DFT results

CCSD(T)//PBE0-D3(BJ) predicts that the gas-phase reaction [Zn(OEt)2]2 → 2 Zn(OEt)2 (remark: not checked against measurements) has a dissociation enthalpy at 298 K of 190.1 kJ/mol.
CCSD(T)//PBE0-D3(BJ) predicts that the gas-phase reaction [Ag(OtBu)]2 → 2 Ag(OtBu) (remark: not checked against measurements) has a dissociation enthalpy at 298 K of 187.0 kJ/mol.
PBE0-D3(BJ) gives the gas-phase reaction Nb2I10 → 2 NbI5 (remark: not checked against measurements) a dissociation enthalpy at 298 K of 74.3 kJ/mol and a reaction entropy at 298 K and 1 bar of 205 J/(mol K).
PBE0-D3(BJ) gives the gas-phase reaction [BCl2(SMe)]2 → 2 BCl2(SMe) (remark: not checked against measurements) a dissociation enthalpy at 298 K of 50.6 kJ/mol and a reaction entropy at 298 K and 1 bar of 208 J/(mol K).
CCSD(T)//PBE0-D3(BJ) predicts that the gas-phase reaction Cu3Cl3 → 3 CuCl (remark: not checked against measurements) has a dissociation enthalpy at 298 K of 578.5 kJ/mol.
optB88-vdW//PBE0-D3(BJ) predicts that the gas-phase reaction Al2(CH3CH2CH2CH2)2(CH3)4 → 2 Al(CH3CH2CH2CH2)(CH3)2 (remark: not checked against measurements) has a dissociation enthalpy at 298 K of 78.6 kJ/mol.
PBE0-D3(BJ) predicts that the gas-phase reaction [InBr3]2 → 2 InBr3 has a dissociation enthalpy at 298 K of 110.5 kJ/mol and a reaction entropy at 298 K and 1 bar of 172 J/(mol K).
RPBE//PBE0-D3(BJ) predicts that the gas-phase reaction W2Br10 → 2 WBr5 (remark: not checked against measurements; spin-orbit coupling is treated only roughly; a ground state's spin is unsure) has a dissociation enthalpy at 298 K of -27.4 kJ/mol.
r2SCAN-D4//PBE0-D3(BJ) predicts that the gas-phase reaction [Cu(OtBu)]2 → 2 Cu(OtBu) (remark: not checked against measurements) has a dissociation enthalpy at 298 K of 249.2 kJ/mol.
r2SCAN-D4//PBE0-D3(BJ) predicts that the gas-phase reaction [CdCl2]2 → 2 CdCl2 (remark: not checked against measurements) has a dissociation enthalpy at 298 K of 93.6 kJ/mol.
ωB97M(2)//PBE0-D3(BJ) gives the gas-phase reaction [ZnHEt]2 → 2 ZnHEt (remark: not checked against measurements) a dissociation enthalpy at 298 K of 45.4 kJ/mol.
optB88-vdW//PBE0-D3(BJ) predicts that the gas-phase reaction Rh2Cl2(CO)4 → 2 RhCl(CO)2 (remark: not checked against measurements) has a dissociation enthalpy at 298 K of 216.1 kJ/mol.